Within ωB97M-V//ωB97X-D3(BJ), SeCl$_3$⁻(g) → SeCl$_2$(g) + Cl⁻(g) (remark: not checked against measurements) is found to have a dissociation energy at 0 K of 1.41 eV.
Within ωB97M-V//ωB97X-D3(BJ), the gas-phase dissociation TaBr2⁻ → TaBr + Br⁻ (remark: not checked against measurements; includes a large, rough spin-orbit shift; a ground state's spin is unsure) is found to have a dissociation energy at 0 K of 2.85 eV.
the gas-phase dissociation ZnEt(nBu)⁺ → Zn(nBu)⁺ + C2H5 was studied in ωB97M-V//ωB97X-D3(BJ) (remark: not checked against measurements), where its dissociation energy at 0 K equals 1.53 eV.
Within ωB97M-V//ωB97X-D3(BJ), the gas-phase dissociation MoCpF⁻ → MoF + Cp⁻ (remark: not checked against measurements) is found to have a dissociation energy at 0 K of 2.77 eV.
Within ωB97M-V//ωB97X-D3(BJ), bond cleavage in gaseous SiBr$_2$I$_2$⁻ yielding SiBr$_2$I⁻ and a neutral I atom (remark: not checked against measurements) is found to have a dissociation energy at 0 K of 1.26 eV.
Within ωB97M-V//ωB97X-D3(BJ), the gas-phase dissociation Zn(Me-amd)2⁺ → Zn(Me-amd)⁺ + Me-amd (Me-amd: N,N'-dimethylacetamidinato) (remark: not checked against measurements) is found to have a dissociation energy at 0 K of 3.30 eV.
O loss from RuO$_2$F⁺ to give RuOF⁺ in the gas phase was studied in ωB97M-V//ωB97X-D3(BJ) (remark: not checked against measurements; unsure, as CCSD(T) disagrees; the double hybrid and the other functionals disagree; a ground state's spin is unsure), where its dissociation energy at 0 K equals 2.44 eV.
bond cleavage in gaseous MoSCl$_3$⁻ yielding MoSCl$_2$⁻ and a neutral Cl atom was studied in ωB97M-V//ωB97X-D3(BJ) (remark: not checked against measurements), where its dissociation energy at 0 K equals 3.97 eV.
Within ωB97M-V//ωB97X-D3(BJ), Cl loss from CClBr⁺ to give CBr⁺ in the gas phase (remark: not checked against measurements) is found to have a dissociation energy at 0 K of 3.14 eV.
Within ωB97M-V//ωB97X-D3(BJ), the gas-phase dissociation NbF5(NH3)⁺ (in loosely held pieces) → NbF5 + NH3⁺ (remark: not checked against measurements) is found to have a dissociation energy at 0 K of 0.73 eV.
Within ωB97M-V//ωB97X-D3(BJ), the gas-phase dissociation Mg(NEt2)(OH)⁺ → Mg(OH) + NEt2⁺ (rearranged) (remark: not checked against measurements) is found to have a dissociation energy at 0 K of 0.96 eV.
Within ωB97M-V//ωB97X-D3(BJ), the gas-phase dissociation SeH(OEt)⁻ → SeH + OEt⁻ (remark: not checked against measurements) is found to have a dissociation energy at 0 K of 1.09 eV.
the gas-phase dissociation ZnMe(StBu)⁺ → ZnMe + StBu⁺ (rearranged) was studied in ωB97M-V//ωB97X-D3(BJ) (remark: not checked against measurements), where its dissociation energy at 0 K equals 1.52 eV.
Ni(C$_2$H$_4$)(CO)$_2$⁻(g) → Ni(CO)$_2$⁻(g) + C$_2$H$_4$(g) was studied in ωB97M-V//ωB97X-D3(BJ) (remark: not checked against measurements; the double hybrid and the other functionals disagree), where its dissociation energy at 0 K equals 1.06 eV.
the gas-phase dissociation InH2(NHtBu)⁻ → InH(NHtBu)⁻ + H was studied in ωB97M-V//ωB97X-D3(BJ) (remark: not checked against measurements), where its dissociation energy at 0 K equals 1.86 eV.
the gas-phase dissociation RhI(CO)2⁺ → Rh(CO)2⁺ + I was studied in ωB97M-V//ωB97X-D3(BJ) (remark: not checked against measurements; a ground state's spin is unsure), where its dissociation energy at 0 K equals 1.45 eV.